Tl3YNp2Se6 (C2/m, #12) by r2SCAN+rVV10 => band center ε_5f − E_VBM of occupied Np states -0.77 eV, occupation n_4p per Se atom 4.5, band center ε_4p − E_VBM of occupied Se states -2.99 eV
Y3Rh2Ga (P4/mmm, #123) by r2SCAN meta-GGA => Drude plasma frequency 4.31 eV, rms band velocity at the Fermi level 5.49 ×10⁵ m/s, ρλ 15.6 ×10⁻¹⁶ Ω m², minimum plasma frequency 4.10 eV, ω_p,max 4.41 eV, product of resistivity and electron mean free path along the most favourable axis 14.6 ×10⁻¹⁶ Ω m²
Rb2BaThO4 (P2/m, #10) by r2SCAN meta-GGA => mean Rb Bader volume 26.4 Å³, mean Ba Bader volume 24.7 Å³, mean Th Bader volume 19.2 Å³, mean O Bader volume 17.4 Å³
Na2Ni(CO3)(SO4) (P2_1/m, #11) by r2SCAN+U => occupation n_3d per Ni atom 8.2, band center ε_3d − E_VBM of occupied Ni states -3.03 eV, occupation n_2p per C atom 1.4, band center ε_2p − E_VBM of occupied C states -5.97 eV, occupation n_3p per S atom 1.2, band center ε_3p − E_VBM of occupied S states -7.58 eV
Na2UTiS4 (P2/m, #10) by r2SCAN shifted to the HSE06 gap => zero-frequency electronic refractive index 3.03, ε_inf 9.19, index of refraction at 589 nm 2.19, long-wavelength Δn 1.185, Δn(589 nm) 0.351, lowest photon energy with direct absorption coefficient α_dir ≥ 1 μm⁻¹ 1.20 eV
KCd2IO6 (R3, #146) by r2SCAN meta-GGA => mean K Bader volume 17.1 Å³, mean Cd Bader volume 15.8 Å³, mean I Bader volume 8.7 Å³, mean O Bader volume 14.3 Å³
Sc2RhPtIn4 (Amm2, #38) by r2SCAN meta-GGA => density of states at the Fermi level with spin-orbit coupling 0.52 per eV per atom
BeAs2 (P2_1/c, #14) by r2SCAN meta-GGA => CBM effective mass 0.45 mₑ
SrFe(AsO4)2 (C2/m, #12) by r2SCAN+U => electron effective mass along b 8.5 mₑ, effective mass m_n* for electrons 14° away from the a axis 13 mₑ, electron effective mass at 14° from the normal to the ab plane 25 mₑ
KBiZn4O7 (P63mc) by r2SCAN meta-GGA => E_g (r2SCAN, no SOC) 0.45 eV
CaAg2CuF6 (P2_1/c, #14) by r2SCAN meta-GGA => first-order pressure coefficient of the electronic gap -46.6 meV/GPa, calculated slope of E_g versus the natural logarithm of volume 3.30 eV, calculated rate of change of the minimum vertical gap with the natural logarithm of volume 3.17 eV, log-log slope of magnetic moment versus volume 0.09, hydrostatic bulk modulus 70.7 GPa
KTa3O6(TeO3)2 (Pbcm, #57) by r2SCAN meta-GGA => average Bader charge of K 0.90 e, average Bader charge of Ta 3.06 e, average Bader charge of Te 2.44 e, average Bader charge of O -1.25 e
Hf3Co2Rh (P4/mmm, #123) by r2SCAN meta-GGA => real permittivity ε′ at 633 nm 5.5, ε_2 at 633 nm 13
BaCuN (P42/mmc) by r2SCAN meta-GGA => real permittivity ε′ at 633 nm 8.1, ε_2 at 633 nm 6.2
CuMnGaO4 (P4_122, #91) by r2SCAN+U => formation energy per atom -1.70 eV atom⁻¹
K2WO4 (C2/m) by r2SCAN meta-GGA => shear modulus G 10.1 GPa, elastic modulus (E) 27.4 GPa, Poisson's ratio (μ) 0.36, mass density 4.24 g/cm³, hydrostatic bulk modulus 32.1 GPa, elastic anisotropy (universal index) 3.5; vs observed: density 4.208 g/cm³ (monoclinic)
C2H10CrN2O4 (P2_12_12_1, #19) by r2SCAN+U+rVV10 => nearest-neighbour bond length d(N–H) 1.04 Å, nearest-neighbour bond length d(H–C) 1.09 Å, nearest-neighbour bond length d(Cr–O) 1.61 Å
BaSnBi (Immm) by r2SCAN+rVV10 => ρλ figure of merit along the worst transport axis 36.0 ×10⁻¹⁶ Ω m²
MnGe(SO4)3 (R3c, #161) by r2SCAN+U => nearest-neighbour bond length d(S–O) 1.44 Å, nearest-neighbour bond length d(Ge–O) 1.88 Å, nearest-neighbour bond length d(Mn–O) 2.14 Å
Sc4Cu3Al (P4/mmm, #123) by r2SCAN meta-GGA => elastic tensor component C11 164 GPa, elastic tensor component C12 36.8 GPa, elastic tensor component C13 71.0 GPa, elastic tensor component C33 131 GPa, elastic tensor component C44 64.6 GPa, elastic tensor component C66 29.2 GPa
SrP2O6 (P21) by r2SCAN meta-GGA => average Bader charge of Sr 1.73 e, average Bader charge of P 3.88 e, average Bader charge of O -1.58 e
ordered Ba3RhI0.5Br1.5 (C2/m, #12) by r2SCAN+rVV10 => ρλ figure of merit along the worst transport axis 297 ×10⁻¹⁶ Ω m²
KAg2AlF6 (R-3, #148) by r2SCAN meta-GGA => density-of-states mass of conduction electrons 0.57 mₑ, effective density of states in the conduction band at 300 K 1.1e+19 per cm³, energy of the next conduction band above the lowest one 3.32 eV, hole density-of-states effective mass 45 mₑ, hole effective density of states (Nv) at 300 K 7.5e+21 per cm³, VB1–VB2 splitting 0.00 eV
Ca2La3Pt2 (C2/m, #12) by r2SCAN meta-GGA => ρλ figure of merit along the worst transport axis 48.0 ×10⁻¹⁶ Ω m²
Mg6PtAg5 (Cmmm, #65) by r2SCAN meta-GGA => absorption cross section per unit volume of a small sphere in water from 400 to 700 nm 16 μm²/μm³, absorption cross section per unit volume of a small sphere in water from 700 to 1350 nm 2.4 μm²/μm³
Ca2NiIO6 (P2_1/c, #14) by r2SCAN+U => PDOS(E_F) of calcium 3d orbitals per eV per atom of Ca 0.006, PDOS(E_F) of nickel 3d orbitals per eV per atom of Ni 0.051, PDOS(E_F) of iodine 5p orbitals per eV per atom of I 0.001, PDOS(E_F) of oxygen 2p orbitals per eV per atom of O 0.084
TiNiGa (P-62m, #189) by r2SCAN meta-GGA => unscreened free-carrier plasma energy ħω_p 2.26 eV, lowest plasmon energy ħω_pl 15.62 eV, solar absorptivity of the opaque material 43 %, visible transmittance T_vis at a film thickness of 10 nm 17 %, mean imaginary dielectric constant ε₂ due to interband transitions at wavelengths of 800 to 2500 nm 29
Np2Se5 (P4_2/nmc, #137) by r2SCAN meta-GGA => calculated band gap in the presence of spin-orbit coupling 0.00 eV
Mg2MnO3 (P-3m1, #164) by r2SCAN+U => formation energy per atom -2.67 eV atom⁻¹
CaZrZn (I4/mmm) by r2SCAN meta-GGA => magnitude of C_Q(Zr) 23.1 MHz, highest Zr NQR frequency 6.94 MHz, electric field gradient V_zz at Zn -0.91 ×10²¹ V/m², quadrupole asymmetry parameter for zinc 0.00, magnitude of C_Q(Zn) 2.68 MHz, highest Zn NQR frequency 0.803 MHz
KSrVO4 (Pnma, #62) by r2SCAN shifted to the HSE06 gap => zero-frequency electronic refractive index 1.84, ε_inf 3.40, index of refraction at 589 nm 1.88, long-wavelength Δn 0.014, Δn(589 nm) 0.014, Abbe no. 33
Mg3Ag2Zn7 (R-3m) by r2SCAN meta-GGA => ρλ figure of merit along the worst transport axis 19.9 ×10⁻¹⁶ Ω m²